First-principles data

gas-phase reaction AlH2(Me-amd) → AlH + HMe-amd, HMe-amd: N,N'-dimethylacetamidine, Me-amd: N,N'-dimethylacetamidinate
functional: r2SCAN-D4//PBE0-D3(BJ)
remark: the same calculation in ωB97M-V missed its lab check on main-group barriers; the saddle lies below the separated products; a bond opens before this saddle, over an unknown barrier
transition-state enthalpy relative to reactants at 298 K, one step: 250.6 kJ mol⁻¹